Calculated properties

We ran optB88-vdW//r2SCAN+rVV10 on the reaction HfCl4 → HfCl3* + Cl* at a full inhibitor layer of tris(dimethylamino)(methyl)silane (bound by SiMe(NMe2)3 → SiC5H15N2* + C2H6N*; 1.3 per nm²) on W(110) (clean surface) (1.48 nm² surface unit cell) (remark: not checked against measurements; a product has no bond to the surface, and might desorb; other bonds change too; the inhibitors move aside, over an unknown barrier) and found that its reaction energy from the separated reactants to the adsorbed products is -1.48 eV.

When amorphous indium gallium zinc oxide (In:Ga:Zn = 1:3:2 in atomic ratio) with interstitial hydrogen (168-atom cell, configuration 8, Fermi energy at the conduction band edge, ½H2 reference) is calculated with HSE06 (relaxed in HSE06) (remark: a learned potential made the glass; not checked against measurements; includes a lasting rearrangement of the glass), the formation energy of a hydroxyl with two nearby trapped electrons at the most stable site in charge state -1 is -0.68 eV.

When F at 3.5 atoms per nm² sandwiched between hcp Ru(0001) leads (bottom layer named first, in-plane close-packed directions parallel) is calculated with RPBE (remark: the same calculation in r2SCAN missed its lab check; an idealized interface; the parted faces rebuild), the work of separation along the weakest cleavage plane is 2.82 J m-2.

We ran PBEsol on Co_3 on β-Mo2N-structured tetragonal W2N(001), bare surface (lowest-energy structure found, surface reactions included) (remark: it reacts with the surface, and a lower structure may well be missing; its magnetic state differs between methods; the surface is metastable, as it has a lower form) and found that its d_min(Co-Co) in the cluster is 2.58 Å, its shortest adsorbate–N(surface) distance is 1.81 Å, its cluster charge by Bader (QTAIM) partitioning is -0.78 e, its μ_spin(cluster), Hirshfeld is 0.8 μ_B and its cluster adhesion energy referenced to the unrelaxed gas-phase cluster in its supported shape (positive means bound) is 14.04 eV.

When hydrogen substituting for phosphorus (HP) in zincblende boron phosphide (F-43m) (charge q = 0, with off-site relaxation of H, n_def = 1×10²⁰ cm⁻³) is calculated with HSE06 (partly with r2SCAN force constants) + T-matrix and Boltzmann transport (remark: the same calculation in r2SCAN missed its lab check; from a small supercell, whose images affect the defect strongly), the phonon thermal conductivity at 300 K with the defect's mass mismatch but unchanged force constants is 359 W m⁻¹ K⁻¹ and the lattice thermal conductivity at 300 K with defect scattering from force-constant changes only is 142 W m⁻¹ K⁻¹.

We ran r2SCAN+rVV10 on a freestanding (001)-oriented film of θ-phase Al2O3 (C2/m, 6 cation layers thick) (indexed with a = 11.8 Å, b = 2.9 Å, c = 5.6 Å, (2×1) slab, each surface with 5 adsorbed H2O per 34 Å²) (remark: not checked against measurements) and found that its mean nearest-neighbor cation–anion distance in cation layer 1 from the surface (two-face average) is 1.844 Å, its mean nearest-neighbor cation–anion distance in cation layer 2 from the surface (two-face average) is 1.851 Å and its mean nearest-neighbor cation–anion distance in cation layer 3 from the surface (two-face average) is 1.850 Å.

When gaseous LaCp2(nPr) is calculated with PBE0-D3(BJ), the d_min(La-C), central atom to ligand is 2.491 Å, the maximum centre–ligand La–C bond distance is 2.819 Å, the IAO partial charge of the central La atom is 1.13 e and the q_Bader(La), central atom is 1.86 e.

We ran PBEsol on a single W adatom on Cu(100) under 1.5% of biaxial compression (remark: not checked against measurements; functionals disagree on its spin) and found that its Ea for hopping along the fast-diffusion direction is 0.809 eV and its surface exchange barrier is 0.719 eV.